Formula	System	Functional	Remark	Closest bonding distance of adsorbate Cl to surface Hf [angstrom]	Largest change in d(Si–Cl) from the free to the adsorbed molecule [angstrom]
SiMe3Cl adsorbed on amorphous HfO2 with 6.7 OH per nm²	molecular adsorption, coverage 0.84 nm⁻²	r²SCAN+rVV10	one small patch, and a learned potential made the glass	3.07	0.040